We ran DFT (r2SCAN) on θ-CuAl$_2$(001) (Al-terminated)/α-quartz SiO$_2$(0001) (O-terminated) CSL interface with S in place of Cu (areal solute density 1/1.08 nm⁻², commensurate 3:5 surface cells, θ = 15°, ε(SiO$_2$) = 3.5%, -0.4%) (remark: not checked against measurements; an idealized interface, with no sites tried inside the SiO2; the partner has distorted; the conductor would break within itself first; the fracture surfaces are metastable; the bare oxygen-rich face may have a lower form) and found that its free-surface segregation energy from its most stable form, off the lattice sites beside an empty Cu site, in bulk CuAl2 (negative if bound) (solute on the CuAl2 fracture surface) is -2.15 eV.